| formula | space group | method | photon energy at which the absorption coefficient reaches 1 μm⁻¹ [eV] | IPA birefringence Δn(0) in the static limit | polarization-dependent absorption edge shift [eV] | long-wavelength refractive index (IPA) | independent-particle electronic dielectric constant | photovoltaic efficiency limit for an absorber thickness of 50 nm [%] |
|---|---|---|---|---|---|---|---|---|
| In4AsP3 | Amm2 | an independent-particle absorption spectrum (r2SCAN+rVV10, shifted to HSE06's gap) | 1.17 | 0.002 | 0.04 | 3.11 | 9.68 | 12.0 |